Computed values

compound & symmetry & case & method & remark & lowest value of q among the stable charge states [e] \\
\hline
LiNbO3-type lithium tantalate & - & Nb incorporated on the Ta sublattice (Nb_Ta) & HSE06 hybrid DFT & a charge may not be stable; a further charge may be stable & -2 \\
Al₇BN₈ & Cm & Cr incorporated on the Al sublattice (Cr_Al), ordered-alloy cell, site 4b, N coordination number 4, mean interatomic distance to these N atoms 1.90 Å & DD-RSH-CAM & a charge may not be stable; the carriers may be the host's own; this method missed its lab check & -3 \\
InAlP₂ & P-4m2 & Nb incorporated on the In sublattice (Nb_In) & DD-RSH-CAM & - & -1 \\
sphalerite (zinc(II) sulfide) & - & interstitial As (Asᵢ) & HSE06 hybrid DFT & a lower state may be missing; a further charge may be stable; this method missed its lab check & -1 \\
HZO & P2₁ & Ti incorporated on the Hf sublattice (Ti_Hf), alloy with an ordered atomic arrangement & r2SCAN with HSE06 band edges & a charge may not be stable; the carriers may be the host's own; a further charge may be stable; this method missed its lab check & -4 \\
ZrSiO4 & I41/amd & N on O's site & r2SCAN with HSE06 band edges & a further charge may be stable; this method missed its lab check & -1 \\
BN & F-43m & interstitial Pt & DD-RSH-CAM & a lower state may be missing; the guest may have taken a host atom's site; a further charge may be stable; this method missed its lab check & -1 \\
γ-indium monoselenide & - & interstitial Au (Auᵢ) & HSE06 hybrid DFT & a lower state may be missing; a charge may not be stable; this method missed its lab check & -1 \\
Al4Sb3As & P-43m & Bi on Al's site, an ordered alloy & r2SCAN+rVV10 with HSE06 band edges & - & 0.00 \\
GaAlSb₂ & P-4m2 & interstitial Ag (Agᵢ), alloy with an ordered atomic arrangement & DD-RSH-CAM & a lower state may be missing; the guest may have taken a host atom's site; a further charge may be stable; this method missed its lab check & -1 \\
alpha-arsenic(III) telluride & - & Ni incorporated on the As sublattice (Ni_As), 4i lattice site, nearest-neighbour shell of 6 Te atoms, mean separation 2.88 Å & HSE06 hybrid DFT & this method missed its lab check & -1 \\
zinc-blende cadmium telluride & F-43m & Pb incorporated on the Cd sublattice (Pb_Cd) & DD-RSH-CAM & a further charge may be stable & 0.00 \\